{"formula": "Ca4GdO(BO3)3", "sg": "Cm", "xc": "r2SCAN and HSE06", "remark": "signs depend on the cell's orientation", "piezoelectric strain coefficient (d11) [pC/N]": 1.9, "piezoelectric strain coefficient (d12) [pC/N]": 3.2, "piezoelectric strain coefficient (d13) [pC/N]": -3.5, "piezoelectric strain coefficient (d15) [pC/N]": 6.1, "piezoelectric strain coefficient (d24) [pC/N]": 7.9, "piezoelectric strain coefficient (d26) [pC/N]": 12.0}
{"formula": "Cs2H6TeO6Cl2", "sg": "P21/c", "xc": "DFT-r2SCAN", "vibrational free energy (50 K) [meV/atom]": 140, "vibrational free energy (100 K) [meV/atom]": 137, "vibrational free energy (200 K) [meV/atom]": 123, "vibrational free energy (298 K) [meV/atom]": 104, "vibrational free energy (600 K) [meV/atom]": 13, "vibrational free energy (1000 K) [meV/atom]": -154}
{"formula": "PbBAsO5", "sg": "P31", "case": "hole carriers", "xc": "HSE06 + spin-orbit coupling", "Seebeck coefficient at 900 K (doping 1e+18 per cm³) [μV/K]": 782, "Seebeck coefficient at 900 K (doping 1e+19 per cm³) [μV/K]": 584, "Seebeck coefficient at 900 K (doping 1e+20 per cm³) [μV/K]": 386, "Seebeck coefficient at 900 K (doping 1e+21 per cm³) [μV/K]": 190}
{"formula": "monticellite (calcium magnesium orthosilicate)", "case": "electron carriers", "xc": "r2SCAN + spin-orbit coupling", "highest power factor over relaxation time (300 K) [×10¹⁰ W/(m K² s)]": 2.8, "highest power factor over relaxation time (600 K) [×10¹⁰ W/(m K² s)]": 7.9, "highest power factor over relaxation time (900 K) [×10¹⁰ W/(m K² s)]": 14}